First-principles data

We ran r²SCAN ΔSCF on an In atom (with a share of the trapped electrons; neighbours O at 2.17, 2.25 and 2.48 Å; nearest metal Zn at 2.65 Å; 3.49 Å from the defect) at interstitial H (charge -1; as a hydroxyl; nearest metals Ga at 2.5 Å, Zn at 2.6 Å, Zn at 2.7 Å, In at 2.7 Å and Zn at 2.8 Å) in amorphous InGaZnO4 (cooled at 270 K/ps) (remark: not checked against measurements; a learned potential made the glass; it may ionize in a larger cell; metals trap two of the electrons, and in HSE06 such forms are almost never as stable as charge +1; includes a lasting rearrangement of the glass; without the cell's charged background, about 0.2 eV higher per unit of positive charge) and found that its XPS chemical shift ΔEb of the In 3d level relative to its mean in the defect-free film is -0.26 eV.
When polar orthorhombic (Pca21) ZrO2 with Si on 6.25% of the cation sites ((001) film at -2% biaxial strain, one quasi-random Zr30Si2O64 cell) is calculated with r²SCAN+rVV10, the cell volume divided by the number of cation sites is 32.97 Å^3, the d_polar, anion average, referenced to fluorite sites is 0.234 Å and the in-plane film stress, averaged over the two in-plane directions (tensile > 0) is -8.5 GPa.
We ran ωB97X-D3(BJ) on gaseous ZrH2F (name: fluorodihydridozirconium) and found that its Hirshfeld charge on Zr is 0.67 e, its Hirshfeld partial charge on each hydrogen atom is -0.20 e, its Hirshfeld charge on F is -0.27 e, its Hirshfeld spin density on Zr is 0.98, its integrated spin density on each H atom (Hirshfeld partitioning) is 0.00 and its Hirshfeld spin density on F is 0.01.
When interstitial H in amorphous Ga2O3 (mean over sites) is calculated with HSE06 hybrid DFT (remark: a learned potential made the glass; probably too shallow; leaves out levels buried in the valence band, so may be too shallow), the occupied H single-particle level referenced to the conduction band edge, charge -1 is -2.99 eV.
We ran r²SCAN on r²SCAN+rVV10 geometries on one CO2 molecule in a-SiO₂ (normal density, bond-switching model) (remark: not checked against measurements; the glass is a bond-switching model) and found that its solution energy at the most stable site (relative to the free gas, negative if bound, median of 5 cells) is -0.22 eV.
When S substituting for one Si atom at a depth of 1.4 Å in Si-terminated RhSi(011) (MnP structure) (b < a < c setting, S relaxes off-site) is calculated with BEEF-vdW on rescaled rev-vdW-DF2 geometries (remark: the same calculation in rev-vdW-DF2 missed its lab check on pure metals), the incorporation energy of S in place of Si (vs. gaseous H₂S less H₂ for S, crystalline Si for the removed atom) is 0.71 eV.
We ran RPBE//rev-vdW-DF2 on BO_ads → B_ads + O_ads on tetragonal-phase MoSi₂(112), Si-terminated (remark: a lower path, on which other bonds change too, may exist) and found that its barrier height from the adsorbed reactant to the transition state is 1.78 eV.
When gaseous ZrCl2(OiPr) (name: dichloro(isopropoxo)zirconium) is calculated with ωB97X-D3(BJ), the ZPVE is 2.744 eV.
When the Ni_Si substitutional defect at the (111) twin boundary of MnP-type NiSi (0.88 solutes per nm² of boundary) is calculated with PBEsol + Landauer transport (remark: the same calculation in r2SCAN missed its lab check on pure metals' clean boundaries; may not be converged), the additional specific resistance due to the solute is 0.030 fΩ m², the RA product is 1.50 fΩ m², the average electron reflection coefficient is 48.3 % and the G/A (Landauer) is 0.3211 ×10¹⁵ S/m².
We ran HISS on V_O–F complex near the a-Al₂O₃/a-In₃GaZn₂O₈ interface (at a depth of 1.3 Å in amorphous In₃GaZn₂O₈ from interface 1) (remark: one site in one model; a nearby site is lower; a lower state of another sort isn't counted; a lower structure may be missing; not checked against measurements) and found that its reaction energy for defect passivation using F₂ molecules as source or sink of atoms, Fermi level at the middle of the amorphous In₃GaZn₂O₈ band gap (exothermic negative) is -3.39 eV and its reaction energy of passivation by HF with release of 1/2 H₂, Fermi level at midgap of amorphous In₃GaZn₂O₈ (negative = exothermic) is -0.35 eV.
We ran HSE06 hybrid DFT on the fluorine-silicon pair (F_O–Si_Hf) in monoclinic hafnium oxide (lowest formation energy configuration for each q) (remark: not checked against measurements) and found that its lowest diagonal component of the elastic dipole tensor in its principal axes, for charge state -1 and a Fermi level at the valence band edge (positive if it swells the crystal) is 5.4 eV, its second-largest principal value of the elastic dipole tensor Pij at q = -1 with the Fermi level at the valence band edge (positive sign for expansion) is 9.5 eV and its largest principal value of the elastic dipole tensor in charge state -1 with the Fermi level at the VBM (positive for lattice expansion) is 14.6 eV.
We ran r2SCAN meta-GGA on wurtzite-structure GaN containing 25 at.% magnesium and 12.5 at.% niobium relative to total cations (zero stress, one Ga₃₀Mg₁₂Nb₆N₄₈ SQS supercell, coherent switching path through the planar layered-hexagonal structure) (remark: not checked against measurements) and found that its polarization switching barrier is 218.0 meV per formula unit, its reaction energy of polarization switching, E_final − E_initial, without dopant rearrangement is 1.4 meV per formula unit and its Ps along c (ΔP/2) is 124.8 μC/cm².
We ran r²SCAN + spin-orbit coupling on alpha-NbPt₃ (after r2SCAN structural relaxation, unit cell with a < c < b) and found that its average Fermi velocity is 3.82 ×10⁵ m/s.
We ran rev-vdW-DF2//r²SCAN+rVV10 on a full inhibitor layer of tris(dimethylamino)(methyl)silane (bound by SiMe(NMe2)3 → SiC5H15N2* + C2H6N*) on clean molybdenum (110) surface (1.54 nm² surface unit cell, packing density 1.3 molecules/nm²) (remark: r2SCAN+rVV10 missed its lab check on layers' densities and losses) and found that its reaction energy per molecule, averaged over the layer is -3.06 eV and its ΔE for re-adding the most weakly bound molecule to the layer is -2.71 eV.
We ran r2SCAN meta-GGA on an O atom (bonded to 1 In, 2 Ga and 1 Zn at 1.88 to 2.42 Å) in amorphous In-Ga-Zn oxide (In:Ga:Zn = 3:2:1) (defect-free, quenched sample 1) (remark: such values missed their lab check; a learned potential made the glass) and found that its ¹⁷O QCC (C_Q) is 4.63 MHz and its ηQ is 0.48.
When tetrakis(dimethylamido)hafnium adsorbed on a full inhibitor layer of 2,2,6,6-tetramethyl-3,5-heptanedione (enol) (bound by Hthd + NH2* → C11H19O2* + NH3; 1.7 per nm²), less one molecule per cell, on amorphous Si3N4 with 4.3 NH2 and 4.3 NH per nm² (1.16 nm² cell) is calculated with HSE06-D3(BJ)//r²SCAN+rVV10 (remark: not checked against measurements; one patch of a glass that a learned potential made; the reference layer relaxed to a lower form; the slab has a lower form), the adsorption energy for molecular (undissociated) adsorption, negative if favourable is -1.13 eV.
We ran ωB97X-D3(BJ) on gaseous PO2Br⁻ (doublet, anion of: bromodioxophosphorus) and found that its distance between the central P atom and a coordinating O atom is 1.487 Å, its P–Br distance is 2.408 Å, its bond angle ∠(Br–P–O) is 107 degrees and its bond angle ∠(O–P–O) is 125 degrees.
When the first transition state for H₃PO₄-assisted hydrolysis of the Si–O bond in Si(OH)₂F-OSi(OH)₃ (SiO₂ cluster model) in aqueous solution (3 further explicit waters, etchant at 1 mol/L, associative path; at this point: Si-O forms) is calculated with B3LYP-D4/C-PCM, the Si(central)–O(leaving) bond length is 1.624 Å, the imaginary-mode frequency νi (magnitude) is 160 cm⁻¹, the forming Si–O bond distance is 2.316 Å and the angle θ between the incipient bond and the bond to the leaving group (LG) is 81 degrees.
We ran ωB97M-V/SMD//B3LYP-D4 on the transition state in the aqueous cleavage of the Si-H bond of Si(GeH3)(SiH3)2-H (a cluster model of SiGe) by HF2⁻ (3 further explicit waters, etchant at 1 mol/L, direct path with no adduct; at this point: Si-F forms, Si-H breaks and H transfer) and found that its Si(central)–H(leaving) Wiberg index is 0.06, its IAO charge on the central Si atom is 0.49 e, its charge of the departing H atom in the intrinsic atomic orbital basis is -0.15 e and its Wiberg bond index (WBI) for the incipient Si–F bond is 0.52.
We ran HSE06 hybrid DFT on wurtzite-type Al₀.₈₃Sc₀.₁₇N with indium substituted on 16.7% of the cation sites (stress-free, Al₃₂Sc₈In₈N₄₈ SQS supercell, one configuration) (remark: the same calculation in r2SCAN+rVV10 missed its lab check) and found that its εxx^∞ (x ⊥ c) is 4.77 and its high-frequency relative permittivity ε∞ along c is 4.96.
We ran rev-vdW-DF2 on SiH₂F₂_ads → SiH₂F_ads + F_ads on silicon-terminated tetragonal WSi₂(112) (remark: this method missed its lab check) and found that its barrier height from the adsorbed reactant to the transition state is 0.54 eV and its transition-state energy referenced to the vapour-phase reactant is 0.29 eV.
When an O atom (bonded to 2 In and 1 Ga at 1.85 to 2.22 Å) in amorphous In-Ga oxide (In:Ga = 2:1) (defect-free, quenched sample 2) is calculated with HSE06 on r²SCAN geometries (remark: such values missed their lab check; a learned potential made the glass), the ¹⁷O QCC (C_Q) is 6.09 MHz.
We ran LDA on r²SCAN+rVV10 geometries on Ca-for-Al substitution at the (112̄0) 180° domain wall of wurtzite-structure AlN (armchair inversion domain boundary, defect charge state -1, one defect per 107 Å² of wall area, wall kept planar as it moves) (remark: not checked against measurements) and found that its DW migration barrier, defect-free, same wall area is 1.946 eV.
When Pd8Al21 (I41/a) is calculated with r²SCAN+rVV10//rev-vdW-DF2 (remark: counts from a falsely ferromagnetic state of an element), the heat of formation at 298 K from harmonic phonons is -0.549 eV atom⁻¹.
When a vacancy of Si in HfSiO4 (I41/amd) (net spin 1 μB at charge -3 and 0 μB at charge -4, in a metastable form at charge -4) is calculated with DD-r²SCAN (remark: one charge is never the lowest (negative U); from an extrapolated curve; such barriers missed their lab check, and real ones can be far lower), the classical thermal barrier for hole capture from the 1D configuration-coordinate model, starting charge state -4 is 0.94 eV.
We ran r²SCAN with HSE06 band edges on a molybdenum-for-strontium substitution (Mo_Sr) in cubic strontium titanate (Pm3̄m, No. 221) (dopant-favourable growth limit, (Δμ_Mo, Δμ_Sr) = (0, -3.96) eV with respect to the elements) (remark: not checked against measurements) and found that its formation energy at the VBM for charge state +4 is -8.01 eV, its formation energy at the VBM for charge state +3 is -5.88 eV, its formation energy at the VBM for charge state +2 is -3.65 eV and its defect formation energy E^f for a mid-gap Fermi level is -1.34 eV.
We ran HSE06-D3(BJ)//r²SCAN+rVV10 on the etch step (*Si)2(*SiH)Si(OH) + HF(g) → (*Si)(*SiH)SiF(OH) + *SiH (HF breaking the Si-Si back bond) on Si(100)-(2×1), with one H on each dimer atom (1.18 nm² cell) (remark: r2SCAN+rVV10 missed its lab check on barriers; a lower path may exist) and found that its E(TS) − E(adsorbed reactants) is 1.98 eV, its saddle-point energy relative to the separated-reactant asymptote is 1.48 eV and its reverse activation energy is 2.07 eV.
When the nitrogen-oxygen pair (N_C–Oᵢ) in 4H-silicon carbide (P6₃mc, No. 186) (lowest formation energy configuration for each q) is calculated with r2SCAN meta-GGA (remark: not checked against measurements), the defect relaxation volume in charge state +1 at EF = E_VBM is 7.1 Å^3, the relaxation volume in charge state +1 with the Fermi level at the conduction band minimum is 7.5 Å^3, the dE_f/dε_∥ ((001) biaxial strain, tension positive, charge state +1, EF = E_VBM) is -330 meV/%, the rate of change of the formation energy with uniaxial-stress tensile strain along [100], q = +1, Fermi energy at the valence band edge, lowest value over orientations is -204 meV/% and the strain coefficient of the formation energy (tension positive) for uniaxial loading along [100] with free lateral relaxation, most positive over orientations, charge +1, Fermi level at EV is 13 meV/%.
When gaseous IrHF2 (name: difluorohydridoiridium) is calculated with binary-encounter-Bethe (BEB) theory on Hartree-Fock orbitals with an ωB97M-V threshold (remark: not checked against measurements; Hartree-Fock's electronic state may differ from DFT's), the electron-impact total ionization cross section (TICS) at 12 eV is 0.0683 Å², the electron-impact total ionization cross section (TICS) at 15 eV is 0.403 Å², the electron-impact total ionization cross section (TICS) at 20 eV is 1.49 Å², the electron-impact total ionization cross section (TICS) at 30 eV is 3.74 Å², the electron-impact total ionization cross section (TICS) at 50 eV is 5.90 Å² and the electron-impact total ionization cross section (TICS) at 70 eV is 6.68 Å².
We ran DLPNO-CCSD(T)/CBS//B3LYP-D4 plus ωB97M-V/SMD solvation on the aqueous reaction Si(NH₂)₃-N(SiH₃)₂ + HF + H₃O⁺ (Si–N cleavage, silicon nitride cluster model) (3 additional explicit water molecules, 1 M preassociated etchant, associative pathway) (remark: this method missed its lab check; the change with temperature is unreliable; probably overstates the barrier, as another protonated group would leave first; ωB97M-V's Si-N barriers are far below those from measured etch rates) and found that its log10 of the Eyring rate constant per bond (s⁻¹) at 80 °C and 1 M preassociated etchant is -0.5.
We ran HSE06 on r²SCAN geometries on an O atom (of a hydroxyl; neighbours Zn at 1.94 Å (which has 4 O), In at 2.23 Å (6 O), Ga at 2.33 Å (5 O); H at 0.980 Å; 0.98 Å from the defect) at interstitial H (charge -1; as a hydroxyl; nearest metals Zn at 2.5 Å, Ga at 2.9 Å, In at 2.9 Å, Ga at 2.9 Å and In at 3.0 Å) in amorphous In-Ga-Zn oxide (In:Ga:Zn = 3:1:2) (remark: such values missed their lab check; a learned potential made the glass; it may ionize in a larger cell; metals trap two of the electrons, and in HSE06 such forms are almost never as stable as charge +1) and found that its ¹⁷O QCC (C_Q) is -5.44 MHz and its ηQ is 0.55.
We ran scalar-relativistic CCSD(T) on an isolated system of one neutral yttrium atom and one neutral cesium atom (lowest-energy state found, with respect to the isolated atoms) (remark: not checked against measurements) and found that its interaction energy ΔE_int at 3 Å is 0.238 eV and its interaction energy ΔE_int at 3.25 Å is 0.018 eV.